{"compound": "K4La3InO8", "space_group": "R-3m, no. 166", "method": "r²SCAN", "In–O nearest-neighbor distance [Å]": 2.31, "La–O nearest-neighbor distance [Å]": 2.41, "K–O nearest-neighbor distance [Å]": 2.79}
{"compound": "Hf2TiPt9", "space_group": "P4/mmm", "method": "r²SCAN", "dNN(Pt–Pt) [Å]": 2.77, "Ti–Pt nearest-neighbor distance [Å]": 2.77, "Hf–Pt nearest-neighbor distance [Å]": 2.81}